Simulation summary

According to r²SCAN, zinc-blende GeC (F4̄3m) ((001) in-plane biaxial strain of -2%) has a strain energy Es of 12.56 meV per atom and an average in-plane stress (tensile positive) of -8.277 GPa. At the PET-OMAD-S (machine-learned potential) level, AgLiS (Pnma) shows a formation energy per atom of -0.6 eV/atom.